First-principles data

When the point defect P(Ga) in gallium(III) antimonide-I (charge-neutral) is calculated with HSE06 (remark: rough, as its electronic state depends on the k-points), the nearest-neighbor P–Sb distance (4 Sb atoms) is 2.68 Å.